First-principles data

- (11-20)-oriented KScSeTe surface (space group R3m), 8.2 Å thick film: AM05 ionization energy 4.23 eV
- (1 0 0)-oriented Cs2MgI4 surface (space group I4/mmm), 8.7 Å thick film: r2SCAN ionization energy 5.25 eV
- ytterbium oxybromide (YbOBr) (space group P4/nmm), two-dimensional crystal, layer count 2: r2SCAN+D3(BJ) (remark: 4f levels left out) ionization energy 7.55 eV
- (11-20)-oriented Pb3CdS2Se2 surface (space group R-3m), 6.2 Å thick film: r2SCAN ionization energy 4.96 eV
- Ta2W2S7Se (space group Cm), two-dimensional crystal, 1-layer: MS1 (remark: doubtful) ionization energy 5.83 eV
- (11-20)-oriented FrZnAs surface (space group P-6m2), 8.5 Å thick film: r2SCAN ionization energy 3.28 eV
- Mo2S3Te, V substituting for Mo (next to 4 S and 2 Te) in a sheet, 1 in 12: HSE06 (remark: doubtful) ionization energy 6.31 eV
- KVSe2 (space group P63/mmc), (11-20) surface, 5.2 Å film: r2SCAN (remark: doubtful: the cells may differ in a second way, such as a distortion that only some of them made, so their differences needn't come from the stated change) ionization energy 3.91 eV
- (11-20)-oriented Cs3RbNa2As2 surface (space group P3m1), 13.5 Å thick film: r2SCAN ionization energy 2.43 eV
- (1 1 0)-oriented Be2SeTe surface (space group I-42d), 11.4 Å thick film: PBEsol ionization energy 5.58 eV
- (1 1 0)-oriented SrCaGe surface (space group F-43m), 13.0 Å thick film: PBEsol ionization energy 3.14 eV
- (11-20)-oriented InGaAlAs3 surface (space group P3m1), 6.2 Å thick film: SCAN ionization energy 5.33 eV
- (11-20)-oriented KLiPdCl6 surface (space group P312), 6.3 Å thick film: HLE16 ionization energy 9.01 eV
- ytterbium disilicate (Yb2Si2O7), thin film exposing the (110) face, approx. thickness 11 Å, Se instead of the outermost O: HSE06 (remark: 4f levels left out) ionization energy 7.31 eV
- (1 0 0)-oriented AlBN2 surface (space group P-4m2), 12.6 Å thick film: PBEsol ionization energy 5.63 eV
- 4H-silver iodide, two-dimensional crystal, 1-layer: rVV10 ionization energy 5.82 eV